DFT results

Formula  Case  Theory  Remark  Result
reaction Ru(tmm)* + O* → Ru(CH2C(CH)CH2)* + OH* on Ru(0001)  tmm: trimethylenemethane  harmonic transition-state theory on rev-vdW-DF2  this method missed its lab check on barriers  log10 of the forward rate constant in s⁻¹ (200 °C, per site at unit coverages) -2.5; log10 of the forward rate constant in s⁻¹ (300 °C, per site at unit coverages) 0.2; log10 of the forward rate constant in s⁻¹ (400 °C, per site at unit coverages) 2.1; log10 of the backward rate constant in s⁻¹ (300 °C, per site at unit coverages) 3.4
the reaction MoO2Br2* + Zn* → MoO2Br* + ZnBr* on Mo(110) precovered with 14.3 Zn per nm²  1.12 nm² cell  harmonic transition-state theory on rev-vdW-DF2  this method missed its lab check on clean surfaces' barriers; the barrier may be too low, as DFT didn't follow the whole path; DFT didn't follow the whole path; may be too fast, as any rise to the separated fragments isn't counted  log10 of the forward rate constant in s⁻¹ (200 °C, per site at unit coverages) 8.9; log10 of the forward rate constant in s⁻¹ (300 °C, per site at unit coverages) 9.6; log10 of the forward rate constant in s⁻¹ (400 °C, per site at unit coverages) 10.1